Calculated properties

With r2SCAN on HSE06 geometries, we obtain for a C-for-O substitution in α-quartz silica (charge -1, spin 1/2, about C1 symmetry, nucleus: O with 2 Si at 1.59 to 1.64 Å, 2.81 Å from the atom with the most spin) a ¹⁷O quadrupole coupling constant of -4.98 MHz and a Voronoi atomic spin population ρ of 0.007 electrons. With r2SCAN on HSE06 geometries, we obtain for a C-for-O substitution in monoclinic hafnium oxide in P21/c (charge +3, spin 1/2, on the O site with 3 Hf at a mean 2.08 Å, about C1 symmetry, nucleus: O with 4 Hf at 2.07 to 2.30 Å, 4.16 Å from the atom with the most spin) a ¹⁷O quadrupole coupling constant of 0.79 MHz and a Voronoi atomic spin population ρ of 0.015 electrons. With r2SCAN on HSE06 geometries, we obtain for an Al monovacancy in α-alumina in R-3c (charge +1, spin 1, about C1 symmetry, nucleus: O with 4 Al at 1.86 to 2.07 Å, 2.28 Å from the atom with the most spin) (remark: the state is in doubt) a ¹⁷O quadrupole coupling constant of 3.40 MHz and a Voronoi atomic spin population ρ of 0.155 electrons. With DD-PBE0 on HSE06 geometries, we obtain for an In monovacancy in monoclinic IGZO in P2/m (Ga and Zn ordered in rows, charge 0, spin 1/2, on the In site with 6 O at a mean 2.19 Å, about C1 symmetry, nucleus: O with 1 O at 1.31 Å, 1 Zn at 2.22 Å and 1 In at 2.39 Å, 1.31 Å from the atom with the most spin) (remark: the state is in doubt; the sign means little, as η is near 1) a ¹⁷O quadrupole coupling constant of -14.1 MHz.